Calculated properties

Task: estimate the LAK on r²SCAN geometries result for an O atom (bonded to 3 In and 1 Zn; 2.61 Å from the defect) at an O vacancy holding one H (charge +1; as H on metal; the missing O was bonded to 2 In and 1 Ga; nearest metals Ga at 1.9 Å, In at 2.3 Å, In at 2.6 Å, Zn at 2.8 Å and In at 3.1 Å) in a-InGaZnO4 (cooling rate 270 K/ps) (remark: such values missed their lab check; a learned potential made the glass; the sign means little, as η is near 1).
Answer: ¹⁷O quadrupolar coupling constant C_Q -2.51 MHz